Calculated properties

| Formula | System | Method | Remark | Result |
|---|---|---|---|---|
| reaction Cu(dmap)2* → Cu(dmap)* + dmap* on Al-terminated θ-CuAl2(001) precovered with 16.4 H per nm² | 1.83 nm² cell, dmap: 1-dimethylamino-2-propoxide | harmonic transition-state theory on r2SCAN+rVV10//rev-vdW-DF2 | the same calculation in rev-vdW-DF2 missed its lab check on clean surfaces' barriers; the surface itself rearranges; a bond is so stretched that an adsorbate may be little more than its pieces; the layer rearranges into a higher form than its reference, and a lower one may exist; an adsorbed state may be short-lived; it may split as it lands; may include a further rebuilding of the surface; may be too fast, as any rise to the separated fragments isn't counted | lg(k_fwd/s⁻¹) at 200 °C 7.0; lg(k_fwd/s⁻¹) at 300 °C 8.0; lg(k_fwd/s⁻¹) at 400 °C 8.8 |
| a-In–Ga–Zn–O with cation ratio In:Ga:Zn = 1:1:2 | O atom (bonded to 3 In and 1 Zn; 2.69 Å from the defect) at interstitial H (charge -1; as H on metal; nearest metals Ga at 1.7 Å, In at 1.9 Å, Zn at 2.8 Å, Zn at 2.9 Å and Zn at 3.2 Å) | LAK on r2SCAN geometries | such values missed their lab check; a learned potential made the glass; usually not the lowest form at this charge | ¹⁷O NMR quadrupolar coupling parameter C_Q -2.29 MHz |
| Mn occupying a Ni site at the coincidence-site-lattice Σ5 (210)[001] symmetric tilt boundary in fluorite NiSi2 | Ni-site substitution at the site of greatest compression, GB area per solute 1.30 nm² | r2SCAN | not checked against measurements | solute segregation energy, referenced to a substitutional site in bulk NiSi2 (negative values favour segregation) 0.96 eV |
| polar Pca2₁ phase of HfO2 with 6.25 cat.% Y and 6.25 cat.% Nb | -2% biaxially strained (001) film, disorder represented by a single Hf28Y2Nb2O64 SQS, concerted polarization flip along the tetragonal pathway | r2SCAN+rVV10 | - | average volume per cation in the transition-state structure 32.45 Å³; calculated bandgap (at the transition state) 3.67 eV |